DFT results

## Sc2GeTe4 [C2/m], (40-1) surface
DFT (r2SCAN) results
surface energy: 0.23 J/m2

## C12H7O3F [P-1], (011) surface
r2SCAN+rVV10 results
surface energy: 0.12 J/m2

## (311)-oriented murdochite-type MnNi6O8 surface
r2SCAN+U results
remark: may be polar
surface energy: 1.87 J/m2

## Ca2ZnSn3 [P63/mmc], (11-22) surface
DFT (r2SCAN) results
surface energy: 0.77 J/m2